Computed values

HSE06 on r2SCAN+rVV10 geometries gives the polar o-phase of Hf0.5Zr0.5O2 (Pca2₁) (Hf16Zr16O64 SQS (one configuration), (111) film strained biaxially by +3%, collective polarization reversal, anions crossing the cation planes, Pbcm-mediated) a calculated bandgap energy (at the transition state) of 5.52 eV.
HSE06 on r2SCAN+rVV10 geometries predicts that Sc/Ta co-doped orthorhombic Pbcn ZrO2 with 12.5% Sc and 12.5% Ta on the cation sites (fully relaxed Zr24Sc4Ta4O64 supercell, one special quasi-random structure) (remark: not checked against measurements) has a calculated bandgap energy (counting any defect levels) of 5.72 eV.
LDA gives RP Sr2ZrO4 (film orientation: (001), biaxial strain: 0%, SG: P42/ncm) (remark: not checked against measurements) a calculated bandgap energy of 3.29 eV.
r2SCAN+rVV10 predicts that the polar o-phase of HfO2 (Pca2₁) (epitaxially strained to the (111) plane of the polar phase at -3% biaxial strain, in its own lowest-energy orientation) (remark: not checked against measurements) has a calculated bandgap energy of 4.95 eV.
HSE06 on r2SCAN+rVV10 geometries gives the 180° ferroelectric domain wall parallel to (100) in the polar orthorhombic (Pca2_1) phase of Hf0.75Zr0.25O2 (with the tetragonal pattern reversed and the polar layers in register, cations ordered with one Zr in each 12-atom cell) (remark: not checked against measurements) a calculated bandgap energy (of a single domain, on the supercell's k-mesh) of 5.82 eV, a calculated bandgap energy (with the walls, on the supercell's k-mesh) of 5.64 eV, an E_VBM − E_VBM(single domain) of 0.17 eV and a ΔEc relative to a single domain of -0.01 eV.
r2SCAN+rVV10 predicts that ZrO2 in the monoclinic P21/c structure with 1.56% O-site vacancies, uncompensated (Zr32O63 supercell, cell shape and volume relaxed to zero stress) (remark: not checked against measurements) has a calculated bandgap energy (counting any defect levels) of 1.57 eV.
HSE06 on r2SCAN+rVV10 geometries predicts that t-Hf0.5Zr0.5O2:Al (P42/nmc) with 18.8% Al on the cation sublattice and 4.69% charge-compensating V_O on the O sublattice (fully relaxed Hf13Zr13Al6O61 supercell, one special quasi-random structure) (remark: not checked against measurements; the tetragonal cell is distorted, and is tetragonal only on average) has a calculated bandgap energy (counting any defect levels) of 5.39 eV.
HSE06 on r2SCAN+rVV10 geometries predicts that wurtzite GaN containing 16.7 at.% scandium relative to total cations ((0001) film biaxially strained by -1%, one Ga40Sc8N48 SQS, P reversal in 48 f.u., lowest path found, path unconstrained) has a calculated bandgap energy (at the transition state) of 3.37 eV.
HSE06 on r2SCAN+rVV10 geometries predicts that layered hexagonal phase of AlN with a lanthanum cation fraction of 16.7%, constrained to stay flat (+2% biaxial strain relative to the wurtzite phase's (0001) plane, one Al40La8N48 SQS cell) (remark: this method missed its lab check) has a calculated bandgap energy (counting any defect levels) of 3.21 eV.
r²SCAN gives polar Pca2₁ ZrO2 containing Ba on 6.25% of cation sites together with compensating O-site vacancies on 3.12% of O sites ((111) thin film under +2% biaxial strain, one quasirandom Zr30Ba2O62 supercell) (remark: not checked against measurements; the polar phase is strongly distorted) a calculated bandgap energy (counting any defect levels) of 4.11 eV.
HSE06 on r2SCAN+rVV10 geometries gives P42/nmc-phase HfO2 with 6.25% Y and 6.25% Sc cation substitution, compensated by vacancies on 3.12% of the O sites (fully relaxed Hf28Y2Sc2O62 supercell, one special quasi-random structure) (remark: not checked against measurements; the tetragonal cell is distorted, and is tetragonal only on average) a calculated bandgap energy (counting any defect levels) of 5.92 eV.
HSE06 on r2SCAN+rVV10 geometries gives the 8-formula-unit anatase TiO2 cell containing 1 Gd_Ti and 1 F_O (lowest in energy of the arrangements tried, relaxed to σij = 0, Cm space group) (remark: not checked against measurements; 4f levels left out) a calculated bandgap energy of 3.69 eV.
r²SCAN predicts that t-ZrO2:Al (P42/nmc) with 18.8% Al on the cation sublattice and 4.69% charge-compensating V_O on the O sublattice (fully relaxed Zr26Al6O61 supercell, one special quasi-random structure) (remark: not checked against measurements; the tetragonal cell is distorted, and is tetragonal only on average) has a calculated bandgap energy (counting any defect levels) of 4.07 eV.
HSE06 on r2SCAN+rVV10 geometries gives wurtzite Al0.67Sc0.33N containing 8.33 at.% yttrium relative to total cations (uniform switching path through layered-hexagonal, (0001) film, ε_biax = -2%, one quasirandom Al28Sc16Y4N48 cell) a calculated bandgap energy (at the transition state) of 2.09 eV.
DD-PBE0 on r2SCAN+rVV10 geometries gives the 8-formula-unit anatase TiO2 cell containing 1 Sc_Ti and 1 F_O (lowest arrangement found, stress-free, space group Cmm2) (remark: not checked against measurements) a calculated bandgap energy of 3.66 eV.
HSE06 on r2SCAN+rVV10 geometries predicts that wurtzite GaN with Be on 4.17% of the cation sites and O on 4.17% of the anion sites (zero pressure, single Ga46Be2N46O2 SQS realization, lowest switching path found with all atoms free to move independently, 48 f.u.) has a calculated bandgap energy (at the transition state) of 3.04 eV.
HSE06 on r2SCAN+rVV10 geometries predicts that Ga- and Nb-codoped o-HfO2 (Pca2₁), Ga at 12.5% and Nb at 12.5% of the cation sublattice (zero pressure, single Hf24Ga4Nb4O64 SQS realization, lowest switching path found with all atoms free to move independently, 32 f.u.) (remark: the saddle is unconfirmed) has a calculated bandgap energy (at the transition state) of 4.83 eV.
DD-PBE0 on r2SCAN+rVV10 geometries predicts that BaTiO3 perovskite ((110) film at -2% biaxial strain, space group Amm2) (remark: not checked against measurements) has a calculated bandgap energy of 3.52 eV.
HSE06 on r2SCAN+rVV10 geometries predicts that (Sc, F) co-substituted perovskite CaTiO3 (1 Sc on Ti sites and 1 F on O sites per 8 formula units) (lowest in energy of the arrangements tried, cell shape and volume relaxed, space group P1) (remark: not checked against measurements) has a calculated bandgap energy of 4.01 eV.
HSE06 on r2SCAN+rVV10 geometries gives Hf0.5Zr0.5O2 in the orthorhombic Pbcn structure with 3.12% Ti substitution on the cation sublattice (fully relaxed Zr16Hf15TiO64 supercell, one special quasi-random structure) (remark: not checked against measurements) a calculated bandgap energy (counting any defect levels) of 5.31 eV.
HSE06 on r2SCAN+rVV10 geometries gives wurtzite GaN containing 16.7 at.% gadolinium relative to total cations (uniform switching path through layered-hexagonal, (0001) film, ε_biax = -2%, one quasirandom Ga40Gd8N48 cell) (remark: 4f levels left out) a calculated bandgap energy (at the transition state) of 2.63 eV.
HSE06 on r2SCAN+rVV10 geometries predicts that polar orthorhombic (Pca21) Hf0.5Zr0.5O2 with Lu on 6.25% of the cation sites and compensating vacancies on 1.56% of the O sites (stress-free, one quasi-random Hf15Zr15Lu2O63 cell, uniform polarization reversal with oxygen crossing the cation planes, through Pbcm) has a calculated bandgap energy (at the transition state) of 4.75 eV.
HSE06 on r2SCAN+rVV10 geometries gives layered hexagonal phase of Ga0.75Sc0.25N with a lutetium cation fraction of 4.17%, constrained to stay flat (fully relaxed Ga34Sc12Lu2N48 supercell, one special quasi-random structure) (remark: this method missed its lab check) a calculated bandgap energy (counting any defect levels) of 2.67 eV.
HSE06 on r2SCAN+rVV10 geometries gives tetragonal (P42/nmc) ZrO2 with Si on 6.25% of the cation sites (clamped to the polar phase's (111) plane at +2% biaxial strain, in its own lowest orientation, one quasi-random Zr30Si2O64 cell) (remark: not checked against measurements; the tetragonal cell is distorted, and is tetragonal only on average) a calculated bandgap energy (counting any defect levels) of 5.64 eV.
r²SCAN predicts that polar orthorhombic Hf0.5Zr0.5O2 doped with 6.25% Sc (cation-site basis) with both compensating (1.56%) and uncompensated (1.56%) vacancies on the O sites (fully relaxed Hf15Zr15Sc2O62 supercell, one special quasi-random structure) (remark: not checked against measurements) has a calculated bandgap energy (counting any defect levels) of 1.57 eV.
HSE predicts that wurtzite Zn0.67Mg0.33O with uncompensated vacancies on 2.08% of the O sites (stress-free, one quasi-random Zn32Mg16O47 cell) (remark: this method missed its lab check) has a calculated bandgap energy (counting any defect levels) of 2.62 eV.
HSE06 on r2SCAN+rVV10 geometries gives wurtzite Al0.75Sc0.25N with compensating vacancies on 4.17% of the cation sites and compensating vacancies on 4.17% of the N sites (stress-free, one quasi-random Al34Sc12N46 cell) (remark: this method missed its lab check) a calculated bandgap energy (counting any defect levels) of 2.74 eV.
r2SCAN+rVV10 predicts that AbC AcB-stacked antiparallel bilayer ZrSe2 (under +4% biaxial strain, stacking listed bottom to top, anions in uppercase) (remark: not checked against measurements) has a calculated bandgap energy of 1.21 eV.
r2SCAN+rVV10 predicts that layered hexagonal phase of Al0.75Sc0.25N with a lanthanum cation fraction of 16.7%, constrained to stay flat (-1% biaxial strain relative to the wurtzite phase's (0001) plane, one Al28Sc12La8N48 SQS cell) (remark: the same calculation in HSE06 missed its lab check) has a calculated bandgap energy (counting any defect levels) of 2.08 eV.
HSE06 on r2SCAN+rVV10 geometries predicts that polar orthorhombic (Pca21) Hf0.5Zr0.5O2 with Pb on 6.25% of the cation sites and compensating vacancies on 3.12% of the O sites (stress-free, one quasi-random Hf15Zr15Pb2O62 cell) (remark: not checked against measurements) has a calculated bandgap energy (counting any defect levels) of 4.01 eV.
HSE06 on r2SCAN+rVV10 geometries predicts that tetragonal (P42/nmc) Hf0.5Zr0.5O2 with Ti on 6.25% of the cation sites (clamped to the polar phase's (111) plane at -2% biaxial strain, in its own lowest orientation, one quasi-random Hf15Zr15Ti2O64 cell) (remark: not checked against measurements; the tetragonal cell is distorted, and is tetragonal only on average) has a calculated bandgap energy (counting any defect levels) of 5.02 eV.
HSE06 on r2SCAN+rVV10 geometries gives Si-substituted Pca2₁ HfO2, 6.25% of cation sites (zero stress, one Hf30Si2O64 SQS supercell, coherent switching path through the t-phase) (remark: the tetragonal structure is distorted) a calculated bandgap energy (at the transition state) of 6.04 eV.